First-principles data

Crystal & Symmetry & System & Method & Remark & Result \\
\hline
CdScAlSe$_{2}$Te$_{2}$ & C2, #5 & - & PET-MAD-S 1.6 (machine-learned potential) & - & arithmetic mean of the Voigt and Reuss shear moduli 12.64 GPa; Hill Young's modulus E$_{H}$ 32.93 GPa; ν$_{VRH}$ 0.303; longitudinal wave speed c$_{L}$ in a polycrystal 3.141 km s⁻¹; isotropic aggregate V$_{S}$ 1.670 km s⁻¹; Debye temperature (elastic) 176.3 K \\
Au$_{7}$Ni & I4/mmm, #139 & - & DFT-LDA & - & calculated E$_{gap}$ 0.00 eV \\
ZrCo$_{2}$Si$_{3}$ & I4/mmm, #139 & - & r2SCAN meta-GGA & - & DOS within ~0.4 eV of E$_{F}$ 0.507 states/eV per atom \\
Ir$_{3}$Pt$_{2}$Al$_{5}$ & P4/mmm, #123 & +2% biaxial strain in the (001) plane & vdW-DF-C09 & - & DOS within ~0.2 eV of E$_{F}$ 0.282 states/eV per atom \\
Cu$_{2}$Sn$_{3}$Pb & Pn$\bar{3}$m, #224 & - & r2SCAN meta-GGA & doubtful & DOS within ~0.4 eV of E$_{F}$ 0.511 states/eV per atom \\
Sb$_{2}$S$_{7}$ & P$\bar{1}$, #2 & -3% biaxial strain in the (001) plane & r2SCAN+D3(BJ) & - & atomic volume 25.2 Å3/atom \\
NiPd$_{3}$InSb & P3m1, #156 & - & DFT-LDA & - & DOS within ~0.2 eV of E$_{F}$ 0.587 states/eV per atom \\
C$_{2}$CuN$_{2}$Se$_{2}$ & C2/m, #12 & - & DFT-LDA & doubtful: it includes the strain energy of another functional's geometry & formation enthalpy 0.50 eV/atom \\
Nb2Ru5Al & Pmmm & - & PET-OMat-S (machine-learned potential) & - & atomic volume 15.0 Å3/atom \\
V2InO6 & C2/m & +1.5% biaxial strain in the (001) plane & HSE06 hybrid DFT & - & maximum local spin moment 0.583 μB \\
ZnCu$_{7}$ & Fm$\bar{3}$m, #225 & - & rVV10 & - & atomic volume 12.3 Å3/atom \\
double perovskite barium iron molybdate & - & -2.4% biaxial strain in the (110) plane & HSE06 hybrid DFT & doubtful & calculated E$_{gap}$ 0.00 eV \\
Zn$_{2}$SnTe$_{3}$ & P$\bar{3}$m1, #164 & - & MVS & - & DOS within ~0.2 eV of E$_{F}$ 0.146 states/eV per atom \\
ordered HgS$_{0.25}$Se$_{0.75}$ & P3m1, #156 & - & PET-OMat-S (machine-learned potential) & - & elastic constant C$_{44}$ 13.15 GPa; ν$_{VRH}$ 0.345; longitudinal wave speed c$_{L}$ in a polycrystal 2.897 km s⁻¹; isotropic aggregate V$_{S}$ 1.409 km s⁻¹; Debye temperature (elastic) 151.9 K \\
Mo$_{7}$Ru & Im$\bar{3}$m, #229 & on the lattice of V7Ru & DFT (PBEsol) & - & average nearest-neighbor distance ⟨d$_{NN}$⟩ 2.558 Å; average distance from the Mo site to its 8 nearest neighbors 2.558 Å \\
ZrTiPt2Si2 & P-4m2 & - & N12 & - & lowest zone-centre optic mode frequency (negative when imaginary) 100.6 cm⁻¹ \\